First-principles data

brownmillerite barium indate
functional: r2SCAN+rVV10
remark: no self-trapped carrier was found
hole self-trapping energy: 0.00 eV

Ir$_2$NbTi$_3$ (space group P4mm)
functional: r2SCAN meta-GGA
volume: 15.7 Å³ per atom

SnPb$_3$Zr$_5$ (space group P6$_3$/mcm), (10$\bar{1}$0)-oriented surface
functional: r2SCAN meta-GGA
surface energy: 1.25 J/m²

Tl5Nb2S4Br9 (space group Immm), (111) surface
functional: r2SCAN+rVV10
surface energy: 0.28 J/m²

chalcopyrite ZnGeSb$_2$, (101)-oriented surface
functional: HSE06, as a correction to r2SCAN
remark: about 0.4 eV more on a face of like energy
ionisation energy by HSE06: 4.37 eV
electron affinity by HSE06: 3.68 eV

AlCuP$_2$S$_6$ (space group R3)
functional: r2SCAN meta-GGA
shear modulus: 18 GPa
Young's modulus: 44 GPa

Nb3AsTe3 (space group P63/m)
functional: GGA-PBEsol
density: 7.44 g/cm³
energy above competing phases: -22 meV/atom
states at Fermi level: 0.33 per eV per atom

SrNi10Bi6 (space group Pnma)
functional: r2SCAN meta-GGA
density: 10.03 g/cm³
energy above competing phases: 198 meV/atom
cohesive energy: 3.57 eV/atom
states at Fermi level: 0.65 per eV per atom

TiCa$_2$O$_4$ (space group I4/mmm)
functional: an optimally tuned hybrid
theoretical band gap: 3.97 eV

Cu$_2$Sr$_5$O$_8$ (space group I4/mmm)
functional: r2SCAN+rVV10
volume: 14.0 Å³ per atom

BaTi4O6 (space group P4/mmm), (210) surface
functional: r2SCAN+U
adsorption energy of H on an anion: 0.18 eV

SnAuTi$_6$ (space group Pm$\bar{3}$), (110)-oriented surface
functional: r2SCAN meta-GGA
surface energy: 2.05 J/m²

Mn3Pd5 (space group Cmmm), neutral Mn vacancy
functional: r2SCAN meta-GGA
change of the net moment by a vacancy: 5.14 μB

stannite-type SnHgCu$_2$Se$_4$, neutral copper-site vacancy
functional: r2SCAN meta-GGA
change of the net moment by a vacancy: 0.00 μB

OsSb$_{16}$Si$_{16}$Te$_{47}$ (space group P1), (001)-oriented surface
functional: r2SCAN+rVV10
surface energy: 0.16 J/m²

La2Pt3Si (space group Pmm2)
functional: r2SCAN meta-GGA
volume: 22.4 Å³ per atom

Ni$_4$FeGd (space group P$\bar{6}$m2)
functional: r2SCAN meta-GGA
largest atomic moment: 7.14 μB
magnetisation: 0.38 T
size of the spin polarisation at Fermi level: 56 %
lead of parallel spins over the best other order: -25 meV per magnetic atom
experiment: Ni4FeGd (P6/mmm): saturation moment per atom 0.542 μB

CuZr (space group P2$_1$/m)
functional: r2SCAN+rVV10
volume: 17.2 Å³ per atom

AlZnON (space group Pca2$_1$)
functional: HSE06 hybrid DFT
theoretical least direct gap: 3.71 eV

FeCoP (space group Pnma), (112) surface
functional: r2SCAN meta-GGA
work function: 4.61 eV

ordered CuTe$_{0.75}$Se$_{0.25}$ (space group Pmm2)
functional: r2SCAN meta-GGA
volume: 23.0 Å³ per atom

MoMgLa$_2$O$_6$ (space group P$\bar{1}$), helium interstitial
functional: r2SCAN meta-GGA
change of the cell's net moment with one He atom added: 0.00 μB

OsZrGe (space group P$\bar{6}$2m), (11$\bar{2}$2)-oriented surface
functional: r2SCAN meta-GGA
surface energy: 2.19 J/m²

Pd6Te (space group R-3m), (0001) surface
functional: RPBE
adsorption energy of O by RPBE: 1.78 eV
adsorption energy of OOH by RPBE: 3.91 eV
adsorption energy of O less that of OOH by RPBE: -2.13 eV

ordered Mn$_5$Sn$_{1.5}$Si$_{1.5}$ (space group P$\bar{6}$2m)
functional: r2SCAN meta-GGA
density: 6.82 g/cm³
energy above competing phases: 159 meV/atom
cohesive energy: 3.57 eV/atom
states at Fermi level: 0.44 per eV per atom

Sc$_2$GeSe (space group R$\bar{3}$m)
functional: r2SCAN meta-GGA
bulk modulus: 80 GPa

AgTiZr (space group I4mm)
functional: r2SCAN meta-GGA
net moment: 0.00 μB per atom

Pd12AgBi3 (space group P4/mmm)
functional: r2SCAN meta-GGA
density: 12.41 g/cm³
energy above competing phases: 2 meV/atom
cohesive energy: 3.87 eV/atom
states at Fermi level: 0.31 per eV per atom

SnHgAg$_2$Te$_2$S$_2$ (space group P1)
functional: r2SCAN+rVV10
volume: 28.4 Å³ per atom

ZnBeGe2N4 (space group I-4), interstitial Co
functional: r2SCAN meta-GGA
remark: with the framework broken
binding energy of one added Co atom: -5.03 eV

RuDySr$_2$O$_6$ (space group C2/m)
functional: r2SCAN+rVV10
remark: 4f moments left out
net moment: 0.00 μB per atom

MgLiSbO$_4$ (space group Imma), (110)-oriented surface
functional: r2SCAN meta-GGA
surface energy: 1.08 J/m²